Simulation summary

Formula & Symmetry & System & Functional & Result \\
\hline
InGeTe₂ & #166 & +1.5% biaxial strain parallel to (0001) & r²SCAN & resistivity times mean free path, ρλ (in the basal plane) 17.22 10⁻¹⁶ Ω m²; resistivity times mean free path, ρλ (along c) 14.49 10⁻¹⁶ Ω m²; energy relative to the unstrained cell 2.726 meV/atom; mean in-plane stress, positive in tension 0.978 GPa \\
Nb₅Fe & #123 & +0.8% biaxial strain parallel to (001) & MEAM (force field) & energy relative to the unstrained cell 1.369 meV/atom; mean in-plane stress, positive in tension 1.589 GPa \\